First-principles data

substitutional P on Ru sites at the Σ3 (111)[1-10] STGB in CsCl-structured RuAl (areal solute density 1.62 atoms/nm²) was studied in r²SCAN (remark: not checked against measurements), where its segregation energy relative to the equivalent site in bulk RuAl (negative if bound), most stable site equals -1.79 eV.